Calculated properties

* gaseous Sb(NH2)3: PBE0-D3(BJ) molecular dipole moment 0.88 D, HOMO energy, E_HOMO -6.65 eV, computed H-L gap 6.13 eV, vibrational zero-point energy 200.8 kJ/mol, standard-state entropy at 298 K 347 J/(mol K), harmonic frequency of the strongest IR band 469 cm-1
* third intermediate in the aqueous cleavage of the Si-N bond of Si(NH2)3-NHSi(CH3)3 (a cluster model of SiCN) by water (helped by H3PO4), 3 further explicit waters, etchant at 1 mol/L, associative path; at this point: adduct: B3LYP-D4/C-PCM silicon–nitrogen separation along the bond to the leaving group 1.705 angstrom, new Si–O bond length 1.640 angstrom, angle θ between the newly formed bond and the bond to the leaving group (LG) 127 °
* HfO2 (polar orthorhombic, No. 29) doped with Gd on 6.25% of cation sites and F on 3.12% of anion sites, fully relaxed Hf30Gd2O62F2 supercell, one special quasi-random structure: HSE (remark: not checked against measurements) Hill average of the bulk modulus, K_H 211 GPa, isotropic aggregate shear modulus, (G_V + G_R)/2 110 GPa
* Al adatom on Al/Sc-terminated C15 Al2Sc(110), unreconstructed, termination with the lowest surface energy: r²SCAN (remark: not checked against measurements; uses lower magnetic states in which it wasn't relaxed; this ideal face wouldn't be stable in equilibrium) effective formation energy at 300 °C relative to the stoichiometric bulk crystal -0.10 eV
* Sn_i in amorphous Ti42C17N41, initial guess: largest voids, structure relaxed, mean across sites: r²SCAN (remark: not checked against measurements; a learned potential made the glass; the glass settled further at some sites) solution energy relative to bulk Sn 1.28 eV
* dissociative (e,2e) reaction of gas-phase GeH2(NH2) leading to neutral GeH(NH2) and the H⁺ ion: B2GP-PLYP-D3(BJ)//ωB97X-D3(BJ) (remark: not checked against measurements) reaction threshold energy from thermochemistry at 0 K 15.22 eV
* gaseous PbCl4⁺, doublet, cation of: lead tetrachloride: ωB97X-D3(BJ) shortest Pb–Cl bond length (central atom to ligand) 2.299 angstrom, longest Pb–Cl distance from the central atom to a ligand 2.453 angstrom, smallest Cl–Pb–Cl bond angle 66 °, widest angle at lead between two Pb–Cl bonds 126 °
* the aqueous cleavage of the Ge-O bond of GeH3-OH by HF2⁻, 3 further explicit waters, etchant at 1 mol/L, associative path: r²SCAN-D4/SMD//B3LYP-D4 (remark: this method missed its lab check; the change with temperature is unreliable; rough, as its top isn't a saddle) log10 of the per-bond transition state theory rate in s⁻¹ at 80 °C in 1 M etchant 3.5
* tantalum trialuminide (space group I4/mmm), D022 structure, in tension along [001], other stresses relaxed: GGA-PBEsol true tensile stress at 1% strain 2.66 GPa, true tensile stress at 2.5% strain 6.47 GPa, true tensile stress at 5% strain 12.3 GPa, true tensile stress at 7.5% strain 17.3 GPa, true tensile stress at 10% strain 21.5 GPa, true tensile stress at 12.5% strain 24.9 GPa
* CH3 adsorbed on Ru(10-11): optB88-vdW//rev-vdW-DF2 (remark: the same calculation in rev-vdW-DF2 missed its lab check on binding energies) harmonic free energy of adsorption at 10 Pa and 200 °C -1.29 eV, harmonic free energy of adsorption at 10 Pa and 300 °C -1.05 eV, harmonic free energy of adsorption at 10 Pa and 400 °C -0.80 eV
* amorphous form of InGaZnO4, In atom (neighbours O at 2.10, 2.13, 2.17, 2.20 and 2.28 Å; nearest metal Zn at 3.08 Å; 5.01 Å from the defect) at an O vacancy (charge +1; the missing O was bonded to 2 In and 1 Ga; nearest metals In at 1.7 Å, Ga at 1.9 Å, In at 2.3 Å, Ga at 3.7 Å and Ga at 3.7 Å): r²SCAN (remark: a learned potential made the glass; this form is never the stable one in HSE06) s-orbital spin population in the atom's PAW sphere 0.002 electrons, p-projected spin density integrated over the atomic PAW sphere 0.001 electrons, d-projected spin population within the atomic PAW sphere 0.001 electrons
* the gas-phase dissociative ionization e⁻ + Ga(OMe)2 → Ga(OMe) + OCH3⁺ (rearranged) + 2 e⁻: CCSD(T)//ωB97X-D3(BJ) (remark: not checked against measurements) reaction threshold energy from thermochemistry at 0 K 8.70 eV
* the gas-phase reaction AlMe(OMe)2 → Al(OMe)2 + Me: a collision-limit estimate on CCSD(T)//PBE0-D3(BJ) (remark: not checked against measurements) log10(k∞,max/s⁻¹) at 200 °C -20.9, log10(k∞,max/s⁻¹) at 300 °C -14.1, log10(k∞,max/s⁻¹) at 400 °C -9.3
* the gas-phase dissociation CFCl2I⁻ → CCl2I + F⁻: ωB97M-V//ωB97X-D3(BJ) (remark: not checked against measurements) energy of dissociation at 0 K 2.69 eV
* Cu1 La1 Sb2 (space group P4/nmm), relaxed using the r2SCAN functional: r²SCAN + SOC + Boltzmann transport with a constant mean free path (remark: not checked against measurements; without dispersion, so weakly bound layers or chains may lie too far apart) transverse orbital magnetoresistance ratio averaged over three axes for field times mean free path of 100 T nm 1.9 %, transverse orbital magnetoresistance ratio averaged over three axes for field times mean free path of 1000 T nm 63 %, longitudinal Lorentz-force magnetoresistance Δρ/ρ_0 (three-axis mean, B × mean free path = 100 T nm) 0.99 %, longitudinal Lorentz-force magnetoresistance Δρ/ρ_0 (three-axis mean, B × mean free path = 1000 T nm) 22 %
* gas-phase DEA channel C2F5COF + e⁻ → C2F5⁻ + FCO, parent molecule: pentafluoropropionyl fluoride: PBE0-D3(BJ)//ωB97X-D3(BJ) (remark: not checked against measurements) reaction threshold energy from thermochemistry at 0 K 1.91 eV